Calculated properties

When an O atom (neighbours Ga at 1.84 Å (which has 4 O), Ga at 1.87 Å (4 O), In at 2.15 Å (5 O)) in amorphous In-Ga-Zn oxide (In:Ga:Zn = 1:3:2) (defect-free, quenched sample 6, 1 eV broadening, energy scale calibrated to ZnO's measured peak) is calculated with r2SCAN with half a core hole (remark: such values missed their lab check; a learned potential made the glass), the O K-edge onset energy (σ = 0.25 Mb) is 532.78 eV, the absorption-weighted mean photon energy ⟨E⟩ at the O K edge from 528 to 548 eV is 539.01 eV, the oxygen K-edge absorption peak energy (1st of 2 peaks) is 534.5 eV and the absorption peak position E_peak at the O K edge (peak 2 of 2) is 537.6 eV.